Calculated properties

cubic NaCaIrH6 in F-43m
functional: AFQMC on the volume (against r2SCAN)
volume correction ΔV/V from AFQMC: -0.8 %

monoclinic CuMg2V2O8 in P21/c
functional: r2SCAN+U
calculated band gap: 2.13 eV

LaAuSn2 in P21/m
functional: r²SCAN
modulus of rigidity (G): 31 GPa
elastic modulus: 79 GPa

tetragonal Cr5GeB2 in I4/mcm
functional: r²SCAN
density: 6.72 g cm⁻³
energy relative to competing phases: 39 meV atom⁻¹
energy of cohesion: 4.39 eV atom⁻¹
N(E_F): 0.28 per eV per atom

cubic NbRhSn (111) surface in F-43m
functional: r²SCAN
remark: may be polar
surface energy γ: 2.00 J/m^2

orthorhombic FePt5 (151) surface in Cmmm
functional: r²SCAN
surface energy γ: 2.03 J/m^2

triclinic MgMo3S4 (010) surface in P-1
functional: r²SCAN
surface energy γ: 0.37 J/m^2

cubic spinel ZnIn2O4
functional: r²SCAN
total magnetic moment per atom: 0.00 μB per atom

orthorhombic LiAg5Au4 in Cmmm
functional: r²SCAN
bulk elastic modulus: 111 GPa

ZnCl2 in I-42d
functional: r²SCAN
density: 2.92 g cm⁻³
energy relative to competing phases: -747 meV atom⁻¹
energy of cohesion: 2.74 eV atom⁻¹
observed: density 2.91 g/cm³ (α); ZnCl2 (phase not stated): cohesive energy 184.8 kcal/mol (298 K)

hexagonal HfTi3 in P63/mmc
functional: r²SCAN
ΔE_f: 0.03 eV atom⁻¹

Ga4SnO7 in Pmn21
functional: DD-r2SCANH with spin-orbit coupling
E_g^dir − E_g (DD-r2SCANH): 0.35 eV

rhombohedral Co3Ni2 in R-3m
functional: r²SCAN
ΔE_f: 0.01 eV atom⁻¹

monoclinic Ba2Ru3O10 in C2/m
functional: r²SCAN
modulus of rigidity (G): 54 GPa
elastic modulus: 139 GPa

AgCuI2 in I-42d, (102) surface
functional: r2SCAN+rVV10
surface energy γ: 0.20 J/m^2

ZrSe5 in Cmcm, no spin
functional: r²SCAN
mean atomic volume: 27.7 Å³/atom